Ba4LiZn (space group P4/mmm) was studied in DFT (PBEsol), where its E_form equals 0.0 eV atom⁻¹.

rhombohedral Zn5STe4 (space group R3m) was studied in DFT-LDA, where its E_form equals -0.5 eV atom⁻¹.

trigonal ZrHf2Se4Te2 (space group P3m1) was studied in optB88-vdW, where its E_form equals -1.3 eV atom⁻¹.

Within DFT (PBEsol), orthorhombic barium gold silicide (Ba2Au3Si) (space group Pmm2) is found to have an E_form of -0.6 eV atom⁻¹.

Within DFT-LDA, rhombohedral In2Al2PAs3 (space group R3m) is found to have an E_form of -0.3 eV atom⁻¹.

Within r2SCAN meta-GGA, rhombohedral intermetallic Au2CuIn2Sn (space group R3m) is found to have an E_form of -0.1 eV atom⁻¹.

tetragonal indium aluminum nitride (In4AlN5) (space group I-4m2) was studied in DFT-LDA (remark: doubtful: it includes the strain energy of another functional's geometry), where its E_form equals -0.6 eV atom⁻¹.

Within HSE06 hybrid DFT, trigonal La3TeS2 (space group P-3m1) is found to have an E_form of -2.2 eV atom⁻¹.

Within SevenNet-l3i5 (machine-learned potential), LaAu2GeSi (space group I4mm) is found to have an E_form of -0.6 eV atom⁻¹.

orthorhombic Cu2HgSnS2Se2 (space group Fmm2) was studied in LAK (remark: doubtful: it includes the strain energy of another functional's geometry), where its E_form equals -0.3 eV atom⁻¹.

CaHfN2 (space group I41/amd) was studied in DFT-LDA (remark: doubtful: it includes the strain energy of another functional's geometry), where its E_form equals -1.8 eV atom⁻¹.

cubic sodium palladium hydride (Na2PdH6) (space group Fm-3m) was studied in r²SCAN+D3(BJ), where its E_form equals -0.3 eV atom⁻¹.

tetragonal intermetallic Y3Ag2In (space group P4/mmm) was studied in optB88-vdW (remark: doubtful: it includes the strain energy of another functional's geometry), where its E_form equals -0.4 eV atom⁻¹.

Within HSE06 hybrid DFT, rhombohedral Pb2Zn2S3Se (space group R-3m) is found to have an E_form of -0.5 eV atom⁻¹.

trigonal barium calcium copper silicide (BaCaCu2Si2) (space group P-3m1) was studied in r²SCAN+SOC, where its E_form equals -0.4 eV atom⁻¹.

Within r2SCAN meta-GGA, MgHgZn3Se5 (space group R3m) is found to have an E_form of -0.8 eV atom⁻¹.

Within rVV10, In2ZrF6 (space group P-3m1) is found to have an E_form of -3.0 eV atom⁻¹.

tetragonal magnesium copper zirconium telluride (MgCu2ZrTe4) (space group I-42m) was studied in DFT (PBEsol), where its E_form equals -0.4 eV atom⁻¹.

trigonal rubidium sodium rhodium hydride (Rb2NaRhH6) (space group P-3m1) was studied in MACE-MPA-0 (machine-learned potential), where its E_form equals -0.4 eV atom⁻¹.

Within rVV10, trigonal Nb2SbAu9 (space group P-3m1) (remark: doubtful: it includes the strain energy of another functional's geometry) is found to have an E_form of 0.2 eV atom⁻¹.

Within DFT (PBEsol), rhombohedral calcium cobalt fluoride (CaCoF6) (space group R-3m) (remark: doubtful) is found to have an E_form of -2.5 eV atom⁻¹.

Within PET-OMat-S (machine-learned potential), cubic intermetallic LiNbPtCd (space group F-43m) is found to have an E_form of -0.3 eV atom⁻¹.

rhombohedral lithium silver niobium oxide (LiAgNb2O6) (space group R3) was studied in DFT-LDA, where its E_form equals -2.6 eV atom⁻¹.

Within DFT-LDA, In3Ga2P3As2 (space group R3m) (remark: doubtful: it includes the strain energy of another functional's geometry) is found to have an E_form of -0.2 eV atom⁻¹.